Simulation summary

Task: estimate the optB86b-vdW result for a 5-layer stack of WSe2 in AbA BcB AbA BaB CbC stacking (site letters run upward through the stack, cations lowercase and anions uppercase) (remark: not checked against measurements).
Answer: van der Waals gap between the facing atomic planes of layers 1 and 2 from the bottom 3.197 angstrom, van der Waals gap between the facing atomic planes of layers 2 and 3 from the bottom 3.198 angstrom, van der Waals gap between the facing atomic planes of layers 3 and 4 from the bottom 3.188 angstrom and van der Waals gap between the facing atomic planes of layers 4 and 5 from the bottom 3.198 angstrom

Q: What does optB86b-vdW give for 4L-MoS2 with an AbA–BcB–CaC–AbA stacking sequence (site letters run upward through the stack, cations lowercase and anions uppercase) (remark: not checked against measurements)?
A: The van der Waals gap between the facing atomic planes of layers 1 and 2 from the bottom is 3.036 angstrom, the van der Waals gap between the facing atomic planes of layers 2 and 3 from the bottom is 3.035 angstrom and the van der Waals gap between the facing atomic planes of layers 3 and 4 from the bottom is 3.036 angstrom.